Calculated properties

With HSE06 hybrid DFT, we obtain for cubic double perovskite Ba2ZnReO6 a calculated band gap of 1.35 eV.
Calculations on Li2BaBeAs2 (I4/mmm) (without spin polarization) with r2SCAN meta-GGA yield a calculated band gap of 1.10 eV.
Calculations on Fr2TlScCl6 (P2_1/c) with HSEsol yield a calculated band gap of 4.72 eV.
Calculations on Lu2Hf6O15 (P1) (without spin polarization) with r²SCANh yield a calculated band gap of 5.75 eV.
Calculations on TlZnF3 (Pm-3m) with DFT (PBE) yield a calculated band gap of 3.95 eV.
With HSE06 hybrid DFT, we obtain for Lu5AgSe8 (P-1) a calculated band gap of 1.63 eV.
Calculations on Be11C4N2 (C2/m) with r2SCAN meta-GGA yield a calculated band gap of 2.12 eV.
With HSE06 hybrid DFT, we obtain for LuZrTaO6 (Pmn2_1) a calculated band gap of 5.08 eV.
Calculations on Zr2IBrCl2 (P-1) with HSE06 hybrid DFT yield a calculated band gap of 0.70 eV.
With HSE06 hybrid DFT, we obtain for Ta2O4TeI (Cm) a calculated band gap of 1.00 eV.
With r2SCAN meta-GGA, we obtain for LiTcAs (P4/nmm) a calculated band gap of 0.00 eV.
Calculations on Ca2PtZn (Amm2) with r2SCAN meta-GGA yield a calculated band gap of 0.00 eV.
With an optimally tuned hybrid with spin-orbit coupling, we obtain for IrSBr5 (P-1) a calculated band gap of 2.65 eV.
Calculations on CeScN2 (R-3m) with r2SCAN meta-GGA yield a calculated band gap of 0.00 eV.
Calculations on K4CdBi2 (R-3m) with r²SCAN+rVV10 yield a calculated band gap of 0.70 eV.
With HSE06 hybrid DFT, we obtain for Cs2Na2TiTe4 (C222) a calculated band gap of 2.07 eV.
Measurements on IrAs2 (P21/c) find an optical gap of 1.0 eV (298 K, approximate). Calculations on iridarsenite (IrAs2) with HSE06 hybrid DFT yield a calculated band gap of 1.31 eV.
Calculations on Sr2NiCoO6 (C2/m) with r2SCAN meta-GGA yield a calculated band gap of 0.25 eV.
Calculations on HgSiN2 (Pna21) with HSE06 hybrid DFT yield a calculated band gap of 1.63 eV.
Calculations on LaCuZnP2 (P3m1) with HSE06 hybrid DFT yield a calculated band gap of 0.45 eV.
With HSE06 hybrid DFT, we obtain for LuBiSe3 (P2_1/m) a calculated band gap of 1.86 eV.
Calculations on AgFe2OF5 (Imm2) with HSE06 hybrid DFT yield a calculated band gap of 3.62 eV.
Calculations on Zn2HfTiN4 (Pm) with HSE06 hybrid DFT yield a calculated band gap of 2.66 eV.
Calculations on BaSrHg2O4 (R-3m) with HSEsol yield a calculated band gap of 4.01 eV.